* wurtzite GaN, calcium substitutional on gallium (Ca_Ga), charge state 0, total spin 1/2, point group approx. Cs: PBEsol on HSE06 geometries combined contribution of all calcium atoms to the net spin magnetisation 0.03 electrons, combined contribution of all gallium atoms to the net spin magnetisation 0.00 electrons, combined contribution of all nitrogen atoms to the net spin magnetisation 0.97 electrons